Simulation summary

Compound	Space group	System	Functional	Result
SmMnO3	Pnma	calculated at 300 K	r2SCAN+U	cubic-to-harmonic force ratio in percent at classical thermal displacements 15; 4ph percentage of the scattering rate of heat-carrying modes 4; percentage of lattice thermal conductivity from wave-like tunnelling 6
21R-SiC	R3m	calculated at 600 K	r²SCAN	cubic-to-harmonic force ratio in percent at classical thermal displacements 14; 4ph percentage of the scattering rate of heat-carrying modes 3; percentage of lattice thermal conductivity from wave-like tunnelling 1
BaCaMgP2	Cmc21	calculated at 300 K	r2SCAN+rVV10	cubic-to-harmonic force ratio in percent at classical thermal displacements 17; 4ph percentage of the scattering rate of heat-carrying modes 6; percentage of lattice thermal conductivity from wave-like tunnelling 4
GeSiON2	P21	calculated at 600 K	r²SCAN	cubic-to-harmonic force ratio in percent at classical thermal displacements 18; 4ph percentage of the scattering rate of heat-carrying modes 11; percentage of lattice thermal conductivity from wave-like tunnelling 1
La6NiGe2S14	P3	calculated at 600 K	r²SCAN	cubic-to-harmonic force ratio in percent at classical thermal displacements 24; 4ph percentage of the scattering rate of heat-carrying modes 7; percentage of lattice thermal conductivity from wave-like tunnelling 28
Ca6Te5	C2/m	at 300 K	r2SCAN+rVV10	cubic-to-harmonic force ratio in percent at classical thermal displacements 21; 4ph percentage of the scattering rate of heat-carrying modes 9
BaTi6O13	P-1	calculated at 300 K	r²SCAN	cubic-to-harmonic force ratio in percent at classical thermal displacements 14; 4ph percentage of the scattering rate of heat-carrying modes 5; percentage of lattice thermal conductivity from wave-like tunnelling 36
CdMn2O4	I41/amd	calculated at 600 K	r2SCAN+U	cubic-to-harmonic force ratio in percent at classical thermal displacements 24; 4ph percentage of the scattering rate of heat-carrying modes 12; percentage of lattice thermal conductivity from wave-like tunnelling 15